We ran optB88-vdW on Mo2 W5 (No. 166) and found that its DOS within ~0.2 eV of E_F is 0.530 states/eV per atom.
When Sn1 W3 (No. 223) is calculated with r2SCAN+SOC, the DOS within ~0.2 eV of E_F is 0.496 states/eV per atom.
When B4 Co3 Fe1 (No. 6) is calculated with DFT (r2SCAN), the DOS within ~0.2 eV of E_F is 0.320 states/eV per atom, the spin polarization near E_F is -44.92 % and the highest spin moment of any atom is 1.514 μB.
We ran DFT (PBEsol) on ordered Ba1.5Ca0.5LaN2 (No. 6) (at 3 GPa) and found that its DOS within ~0.2 eV of E_F is 0.335 states/eV per atom.
We ran hybrid DFT (HSE06) on Au1 Ga1 Ni1 Ti1 (No. 216) (on the lattice of TiPdNiGa) and found that its DOS within ~0.2 eV of E_F is 0.354 states/eV per atom and its highest spin moment of any atom is 0.001 μB.
We ran N12 on Al1 Ba2 Zn1 (No. 44) (-2.25% biaxial strain in the (100) plane) (remark: doubtful: the k-mesh, or the interpolation on it, may be too coarse) and found that its DOS within ~0.2 eV of E_F is 0.750 states/eV per atom, its average electron speed at the Fermi level is 3.642 10⁵ m/s and its strain energy is 7.117 meV per atom.
When Mo2IrPt5 (Amm2) (+2% biaxial strain in the (001) plane, other dimensions held) is calculated with DFT (r2SCAN), the DOS within ~0.2 eV of E_F is 0.741 states/eV per atom, the strain energy is 23.40 meV per atom and the average in-plane stress (tensile positive) is 11.91 GPa.
When Cu4 Pd5 (No. 139) (+2% biaxial strain in the (100) plane) is calculated with OFR2, the DOS within ~0.2 eV of E_F is 0.795 states/eV per atom.
When Cu6 In2 Sb1 Sn1 (No. 25) is calculated with MGGAC, the DOS within ~0.2 eV of E_F is 0.292 states/eV per atom.
We ran DFT (PBEsol) on Ag1 Sn1 Sr1 (No. 189) and found that its DOS within ~0.2 eV of E_F is 0.428 states/eV per atom, its modulus of rigidity (Hill average) is 27.49 GPa, its polycrystalline Young's modulus (Hill) is 69.52 GPa, its C11 is 80.84 GPa, its C12 is 32.46 GPa and its C13 is 33.41 GPa.
We ran revTPSS on Co4 Cu1 Ti1 (No. 216) (on the lattice of TiCo4Pt) (remark: doubtful) and found that its DOS within ~0.2 eV of E_F is 1.175 states/eV per atom, its spin polarization near E_F is -66.55 % and its highest spin moment of any atom is 1.426 μB.
We ran MGGAC on Cu1 Ni2 Rh3 (No. 156) and found that its DOS within ~0.2 eV of E_F is 0.904 states/eV per atom, its spin polarization near E_F is -18.94 % and its highest spin moment of any atom is 1.001 μB.